Computed values

reduced-density amorphous InGaZnO4 (ρ = 5.24 g cm⁻³), O atom (bonded to 2 In and 2 Zn; 3.17 Å from the defect) at an O vacancy holding one H (charge -1; as H on metal; the missing O was bonded to 2 Ga and 1 Zn; nearest metals Ga at 1.4 Å, Ga at 1.4 Å, Zn at 1.9 Å, Ga at 3.8 Å and In at 3.8 Å) / HSE06 on r²SCAN geometries (remark: such values missed their lab check; a learned potential made the glass; metals trap two of the electrons, and in HSE06 such forms are almost never as stable as charge +1) / ¹⁷O quadrupole coupling constant (C_Q): 2.50 MHz
gas-phase conversion of BBr3 to BBr2Cl via protonolysis by HCl with release of HBr / r²SCAN-D4//ωB97X-D3(BJ) / ΔH_rxn at 298 K: -11.6 kJ mol⁻¹
bare W(110) surface, Ti atom (in C6H18N3Ti; bonded to 3 N, and to 2 W of the surface) of the adsorbed product of the step Ti(NMe2)4 → Ti(NMe2)3* + NMe2*, θ = 0.88 nm⁻² / r²SCAN ΔSCF on r²SCAN+rVV10 geometries (remark: its lab check passed, but had no case like this; its calibration, in a metal, may not carry over; the product may have lower forms; less sure for a transition metal in a compound) / Ti 2p3/2 XPS peak position on a Fermi-referenced binding-energy scale calibrated with one measured line: 454.33 eV
amorphous ternary oxide containing gallium and zinc in a mole ratio of 1 to 2, O atom (neighbours Ga at 1.87 Å (which has 3 O), Zn at 1.94 Å (4 O), Zn at 1.98 Å (4 O), Zn at 2.21 Å (4 O); 3.04 Å from the defect) at an O vacancy (charge +1; the missing O was bonded to 2 Ga and 1 Zn; nearest metals Ga at 1.7 Å, Zn at 1.9 Å, Zn at 2.5 Å, Ga at 3.2 Å and Zn at 3.6 Å) / LAK on r²SCAN geometries (remark: not checked against measurements; a learned potential made the glass; this form is never the stable one in HSE06) / ¹⁷O isotropic hyperfine coupling constant: -42.8 MHz / principal ¹⁷O HFCC (smallest in magnitude): -32.6 MHz / intermediate-magnitude principal value of the ¹⁷O hyperfine tensor: -33.1 MHz / ¹⁷O hyperfine principal value (largest in magnitude): -62.6 MHz
gas-phase ion-pair formation e⁻ + Se(OEt) → Se⁻ + OEt⁺ (rearranged) + e⁻ / r²SCAN-D4//ωB97X-D3(BJ) (remark: not checked against measurements) / thermochemical onset at 0 K: 6.72 eV
H3O⁺-promoted hydrolysis of the Ge–Cl bond of Ge(OH)3-Cl in aqueous acid, 3 added explicit waters, c(etchant) = 1 mol/L, along the associative path / r²SCAN-D4/SMD//B3LYP-D4 (remark: this method missed its lab check; probably too high, as the hydronium must stay beside the bond) / effective activation Gibbs energy at 25 °C (maximum rise above the lowest preceding minimum, reactants included): 69.9 kJ mol⁻¹ / log10 k (Eyring, per bond, k in s⁻¹, 25 °C, 1 M etchant): 0.6
β-Si3N4(0001) termination carrying 6.0 NH2 + 6.0 NH per nm², surface N atom (bonded to 2 H and Si, and to Hf of the adsorbate; 0.1 Å above the adsorbate-free surface's top heavy atom; one of 3 alike) beside the adsorbed product of the step Hf-N-H* + Ti(NMe2)4 → Hf-N-Ti(NMe2)3* + HNMe2 (earlier: HfCl4 binds at N-H and loses Cl as HCl, then NH3 replaces the grafted group's Cl with NH2, releasing HCl (three times)), θ = 0.67 nm⁻² / r²SCAN+rVV10 (remark: the product may have lower forms) / d(N–H): 1.01 angstrom / d(N–Si): 1.74 angstrom / d(N–Hf_ads): 2.64 angstrom
amorphous-phase HfF4, reaction HfCl3* + F* + SiCl4(g) → HfCl4* + SiFCl3(g) at a top Hf atom (originally bonded to 6 F), 1.39 nm² supercell / HSE06-D3(BJ)//r²SCAN+rVV10 (remark: not checked against measurements; a state may be metastable; one site of one small amorphous model) / ligand-uptake reaction energy: 0.26 eV
bare Rh(111) surface, surface Rh atom (bonded to 12 Rh; 2.2 Å below the surface's top heavy atom; one of 16 alike) / PBEsol ΔSCF on r²SCAN+rVV10 geometries / Rh 3d5/2 XPS peak position on a Fermi-referenced binding-energy scale calibrated with one measured line: 307.40 eV / Rh 3d5/2 core-level shift with respect to the substrate line: 0.18 eV
SiHF(ads) on Mo(110) / rev-vdW-DF2 / d_min(Si–Mo), adsorbate Si to surface Mo: 2.45 angstrom / d_min(H–Mo), adsorbate H to surface Mo: 1.83 angstrom / d_F–Si of the adsorbed species: 1.61 angstrom / d_Si–H of the adsorbed species: 1.71 angstrom
amorphous InGaZnO_x (In/Ga/Zn molar ratio 4/2/3), O atom (neighbours Zn at 1.93 Å (which has 4 O), Zn at 2.02 Å (4 O), In at 2.06 Å (5 O)), melt-quench model no. 1, without defects, 1 eV smearing, energy calibration from the experimental ZnO peak position / r²SCAN with a full core hole (remark: such values missed their lab check; a learned potential made the glass) / rising-edge energy at 0.25 Mb in the O K-edge absorption spectrum: 531.11 eV / centre of gravity of the oxygen K-edge X-ray absorption spectrum over 528–548 eV: 538.44 eV / O K-edge NEXAFS peak position (1st of 3): 534.3 eV / energy of the 2nd of 3 peaks in the O K-edge XANES: 541.1 eV / position of the 3rd of 3 oxygen K-edge X-ray absorption peaks: 546.5 eV
free-standing (001) slab of polar orthorhombic (Pca21) ZrO2 with 4 cation layers, polar c axis, 27 Å² surface cell with 2 H2O adsorbed per face and 1 H⁺ moved from the P+ face to the P− face / r²SCAN+rVV10 (remark: not checked against measurements) / average M–O_2c bond length on the positive polar face: 2.03 angstrom / mean Bader partial charge on oxygen atoms bridging 2 cations at the face toward which the polarization points: -1.30 e / average M–(μ_2-OH) bond length at the P+ surface: 2.18 angstrom / Bader charge averaged over OH species bonded to 2 cations at the surface with positive bound charge: -0.69 e
gas-phase reaction Si(NMe2)3(StBu) → Si(NMe2)3(SH) + Me2C=CH2 / CCSD(T)//PBE0-D3(BJ) (remark: not checked against measurements) / enthalpy of activation, ΔH‡, at T = 298 K for one step: 234.0 kJ mol⁻¹
Si(100)(2×1)-H, one H atop each dimer atom, etch step H2O2(g) → H2O (near the surface, with no covalent bond to it) + O (on its neighbour Si and the site's own Si), with the surface's Si-Si (the named bond) parted (the first reaction of H2O2 near the Si-Si back bond of (*Si)2Si(OH)2; once the site has reacted with 1 H2O), 1.18 nm² supercell / HSE06-D3(BJ)//r²SCAN+rVV10 with a ωB97M-V cluster correction (remark: r2SCAN+rVV10 missed its lab check on barriers; another bond may react more easily) / activation barrier relative to the adsorbed state: 1.19 eV / transition-state energy vs. reactants at infinite separation: 0.64 eV / reverse activation barrier, Ea,rev: 6.54 eV
isolated S⁰–Pt⁰ atom pair, lowest electronic state obtained, classical binary collision, repulsive part of the potential only, sulfur on platinum at rest, incident energy in the lab frame / scalar-relativistic r²SCAN (remark: not checked against measurements) / cross-section for nuclear stopping at an energy of 116 eV: 112 eV Å² / cross-section for nuclear stopping at an energy of 349 eV: 217 eV Å² / cross-section for nuclear stopping at an energy of 1164 eV: 393 eV Å² / cross-section for nuclear stopping at an energy of 3493 eV: 603 eV Å²
amorphous ternary oxide containing indium and gallium in a mole ratio of 1 to 2, O atom (bonded to 1 In and 2 Ga; to 2 Ga without the defect; 2.81 Å from the defect) at an O vacancy (charge 0; the missing O was bonded to 2 In and 2 Ga; nearest metals Ga at 1.5 Å, In at 1.9 Å, In at 2.3 Å, Ga at 2.5 Å and Ga at 3.4 Å) / r²SCAN (remark: such values missed their lab check; a learned potential made the glass) / ¹⁷O quadrupole coupling constant (C_Q): -4.43 MHz / quadrupole asymmetry parameter η: 0.82
H-elimination step cyclo[C(CH2CH3)(O)CCCHCH]* → cyclo[C(CH2CH3)(O)CCCCH]* + H* on an Ru(10-15) slab / rev-vdW-DF2 (remark: this method missed its lab check) / forward activation barrier from the adsorbed reactant: 0.75 eV
clean TiN(100) slab, Mo atom (in MoO2; bonded to 2 O, and to N of the surface) of the adsorbed product of the step MoO2Cl* → MoO2* + Cl* (earlier: MoO2Cl2 dissociates at its bond to Cl), θ = 0.86 nm⁻² / PBEsol ΔSCF on r²SCAN+rVV10 geometries (remark: not checked against measurements; the product may have lower forms; less sure for a transition metal in a compound) / work-function-corrected Mo 3d5/2 BE shift (adsorbate-free surface Φ added) relative to Mo coordinated by 2 O and 2 Cl in gas-phase MoO2Cl2: -7.72 eV
amorphous In2O3, In atom (bonded to 5 O at 2.04 to 2.18 Å), defect-free, quenched sample 2 / r²SCAN with semicore states (remark: such values missed their lab check, which had only other elements; a learned potential made the glass) / C_Q (e²qQ/h) of ¹¹⁵In: 302 MHz
SiO2 on 4H-SiC(0001) and (000-1) (model 4), O atom (bonded to 1 H at 1.00 Å and 2 Si at 1.75 to 1.78 Å; bonded to the added H; 0.9 Å into the amorphous SiO2 from the interface at the Si face (0001) of 4H-SiC) at a regular C-C bond with added H (charge +1; 0.2 Å into the 4H-SiC from the interface at the Si face (0001) of 4H-SiC) in a stack / HSE06 (remark: one small model of the interface; the passivant doesn't stay bonded at the defect) / oxygen partial atomic charge (IAO scheme, ground state): -0.74 e
gas-phase reaction WOF4(OMe2) → WOF4 + Me2O / r²SCAN-D4//PBE0-D3(BJ) (remark: this method missed its lab check) / bond strength as the dissociation enthalpy at T = 298 K: 83.1 kJ mol⁻¹
wurtzite InN in P63mc, H on N's site, charge +2, no free-carrier scattering, 1e20 defects/cm³, averaged over directions / PBEsol (partly with r²SCAN force constants) + T-matrix and Boltzmann transport (remark: the same calculation in r2SCAN missed its lab check on dopants that give free carriers; the defect's scattering is probably a little low; the host's gap nearly or wholly closes in this functional; rough, as an atom is too loosely held to be harmonic) / drop in κ_lat at T = 300 K: 65 % / 300 K thermal resistivity rise due to defects: 17 m K/kW
the reaction PO* → O* + P* on Al/Sc-terminated Al3Sc(111) / optB88-vdW//rev-vdW-DF2 (remark: the same calculation in rev-vdW-DF2 missed its lab check; the saddle has no imaginary mode on a rigid slab) / forward activation barrier from the adsorbed reactant: 0.24 eV
4H-silicon carbide, oxygen at an interstitial site adjacent to nitrogen at an interstitial site (O_{i}–N_{i}), lowest-energy configuration for each charge state / HSE06 (remark: not checked against measurements) / CTL (+2/+1) referenced to the valence band edge, cell volume changed hydrostatically by -1.5%: 0.425 eV / CTL (+2/+1) referenced to the valence band edge, cell volume changed hydrostatically by +1.5%: 0.406 eV / defect level E(+2/+1) − Ev, (001) biaxial strain of -2%: 0.339 eV / defect level E(+2/+1) − Ev, (001) biaxial strain of +2%: 0.325 eV / ε(+2/+1) − E_VBM for the lowest-energy orientation under [100] uniaxial stress at -1% strain: 0.340 eV / ε(+2/+1) − E_VBM for the lowest-energy orientation under [100] uniaxial stress at +1% strain: 0.374 eV